DFT results

Compound  Symmetry  Case  Theory  Calculated smallest direct gap [eV]
HfLi2O6W  No. 146  -  HSEsol  4.426
MoO2  -  free-standing 2D crystal, strained +1% along both in-plane axes  DFT-HSE06  2.604